Q: What does r2SCAN give for Cr4Cu2CN (Pmm2) (+0.75% uniaxial strain along [001]) (remark: doubtful)?
A: The magnetic moment is 0.1 μ_B/atom.

Q: What does LDA give for CoCu5Pd3 (Imm2) (at 5 GPa)?
A: The magnetic moment is 0.2 μ_B/atom.

Task: estimate the HSE06 result for Fe2Co3PtNi2 (Cmmm).
Answer: magnetic moment 1.7 μ_B/atom

Q: What does PBEsol give for Ru2Co3PtAl6 (P4/mmm)?
A: The magnetic moment is 0.0 μ_B/atom.